At the DD-RSH-CAM level, Mo substituting for Ga in chalcopyrite AgGaSe2 [I-42d] (1 in 10) shows a total magnetic moment per cell of 1 Bohr magnetons and a maximum site-projected spin moment of 0.746 Bohr magnetons.